Task: estimate the r²SCAN result for the (023) facet of S4 Sc2 Y1 (Cmcm).
Answer: vacuum work function 3.9 eV

Task: estimate the phonons alone in PBEsol, at 300 K result for Cu1 Sr1 (P63/mmc).
Answer: electron MFP at 300 K 17.7 nm

Q: What does r2SCAN+rVV10 give for the (001) facet of potassium tetrafluoroaluminate (P4/mbm) (remark: may be polar)?
A: The surface energy is 2.6 J m-2.

Q: What does Boltzmann equation in r2SCAN+rVV10 give for ordered CuGaTe1.5Se0.5 (C2)?
A: The proportion of κ_L due to wave-like phonon tunnelling at 300 K (Boltzmann equation, r2SCAN) is 0.82 %, the r2SCAN Boltzmann-transport lattice thermal conductivity anisotropy (highest/lowest direction) at 300 K is 1.06, the lowest principal lattice thermal conductivity at 300 K from the phonon Boltzmann equation with r2SCAN force constants is 9.77 W/m·K, the ⟨Γ/ω⟩ (phonon BTE, r2SCAN, 300 K) is 1.30 % and the Tr(κ_L)/3 at 300 K from DFT (r2SCAN) and the Boltzmann transport equation is 9.99 W/m·K.

Q: What does r2SCAN+U give for Ir1 O5 V1 (Pnma)?
A: The magnetisation μ_0M is 0.00 T, the spin polarization ratio at the Fermi energy (absolute value) is 0.00 % and the energy of the lowest non-ferromagnetic order relative to the ferromagnetic state is -13 meV per magnetic atom.

Task: estimate the r2SCAN+U, at 300 K with vibrations result for Mn1 O4 Sc2 (Fd-3m).
Answer: finite-temperature volume V at 300 K (r²SCAN+U, vibrations included) 12.47 A^3/atom

Task: estimate the r²SCAN result for the (110) facet of Fe1 Ga2 Pt5 (Cmmm).
Answer: vacuum work function 4.8 eV

Task: estimate the r2SCAN+rVV10 result for AuCu3-type ThSn3 (Pm-3m).
Answer: bulk modulus B 78 GPa

Task: estimate the r2SCAN+rVV10 result for Ga4 Te3 (Pnnm).
Answer: bulk modulus B 35 GPa

Q: What does r2SCAN+U give for NiS3O9 (Cc)?
A: The formation energy is -1.3 eV per atom.

Q: What does r²SCAN give for Al2 B2 Rh3 (Cmmm)?
A: The average volume per atom is 11 A^3/atom.

Q: What does HSEsol give for K1 La1 O2 (R-3m)?
A: The computed E_g (direct) is 5.14 eV, the computed band-gap energy (incl. SOC) is 5.04 eV, the mass per unit volume is 4.83 g cm⁻³ and the energy above the lowest-energy combination of other phases is -107 meV atom⁻¹.
As measured, it has a density of 4.68 g/cm³ (α-NaFeO2 type, powder, directly measured, not X-ray density).